DD-PBE0 on HSE06 geometries predicts that the Mg_B–B_N pair in h-boron nitride (at the measured lattice, charge 0, spin 1/2, about C1 symmetry, nucleus: B with 2 N at 1.42 to 1.47 Å and 1 B at 1.61 Å, 1.61 Å from the atom with the most spin, mean of 2 alike) has an isotropic ¹¹B hyperfine coupling a of -22.7 MHz, an axial ¹¹B hyperfine coupling b (A∥ = a + 2b) of 3.40 MHz, a quadrupole coupling eQVzz/h of ¹¹B of 4.00 MHz and a net spin on the atom (in its Voronoi cell) of 0.061 electrons.